formula  symmetry  method  bulk modulus [GPa]
rhombohedral ScY2P  R-3m  MACE-MPA-0 (machine-learned potential)  50
monoclinic Sn5Ge4C3  Cm  PET-OMat-S (machine-learned potential)  46
tetragonal NaAgCdGeSe4  I-4  PBEsol  40
tetragonal ZnTiN2 (zinc titanium nitride)  I-42d  PET-OMat-S (machine-learned potential)  152
Cd4STe3  Pmm2  PBEsol  45
Sc2SiS  R-3m  PBEsol  90
trigonal Sc3TiBi2P2  P3m1  PBEsol  88
orthorhombic NbV3C4  Pmm2  PBEsol  218
monoclinic AlInPSb  Cm  SevenNet-l3i5 (machine-learned potential)  54
tetragonal Y2ZrInN  P4/mmm  SevenNet-0 (machine-learned potential)  91
orthorhombic TiB (titanium monoboride)  Pnma  PBEsol  218
orthorhombic TaZr2Ge6  C222  PET-OMat-S (machine-learned potential)  122
tetragonal LuScCu2O2S2  P4mm  PBEsol+U+D3(BJ)-ATM  114
hexagonal W4GaGeC2  P-6m2  PET-OMat-S (machine-learned potential)  204
tetragonal NiAg4  I4/m  PET-OMat-S (machine-learned potential)  102
PdIn3Zn4  P4/mmm  PBEsol  67